{"formula": "TiBr4* on Si-terminated C54-TiSi2(111)", "xc": "rev-vdW-DF2", "remark": "some starts fell apart, so it may be short-lived", "shortest bond from adsorbate Ti to surface Si [Å]": 2.52, "shortest bond from adsorbate Ti to surface Ti [Å]": 3.33, "shortest bond from adsorbate Br to surface Ti [Å]": 2.74, "longest Ti-Br bond length within the adsorbate [Å]": 2.61}
{"formula": "TiCl adsorbed on Si-terminated TiSi(210) (axes b < c < a)", "xc": "rev-vdW-DF2", "shortest bond from adsorbate Ti to surface Si [Å]": 2.42, "shortest bond from adsorbate Ti to surface Ti [Å]": 2.80, "shortest bond from adsorbate Cl to surface Ti [Å]": 2.56, "Ti-Cl bond length within the adsorbate [Å]": 2.35}